{"compound": "a free-standing (100) film of 8 cation layers cut from polar orthorhombic (Pca21) Hf0.5Zr0.5O2", "system": "polar axis c, Hf and Zr in alternate planes, with 2 H2O taken up on each face per 26 Å² cell", "method": "r2SCAN on r2SCAN+rVV10 geometries", "remark": "not checked against measurements", "ΔE vs. bulk m-phase (P21/c) and free H2O at 0 K [meV per cation]": 31.6, "ΔE_bulk of the parent phase relative to the m-phase (P21/c) [meV per cation]": 54.6}
{"compound": "a free-standing (100) film of 8 cation layers cut from tetragonal (P42/nmc) HfO2", "system": "indexed on a 3.6 × 3.6 × 5.2 Å cell, with 3 H2O taken up on each face per 37 Å² cell", "method": "one-shot HSE06 on r2SCAN+rVV10 orbitals and geometries", "remark": "not checked against measurements; it may have no barrier to the lower form; only metastable", "ΔE vs. bulk m-phase (P21/c) and free H2O at 0 K [meV per cation]": 101.8}
{"compound": "unsupported 6-cation-layer (100) slab cleaved from ferroelectric o-ZrO2 (Pca21)", "system": "polar axis ∥ c, double-sided H2O adsorption at 4 per 26 Å² per face", "method": "HSE06 on r2SCAN+rVV10 geometries", "remark": "not checked against measurements", "ΔE vs. bulk m-phase (P21/c) and free H2O at 0 K [meV per cation]": -120.3, "ΔE_bulk of the parent phase relative to the m-phase (P21/c) [meV per cation]": 62.7}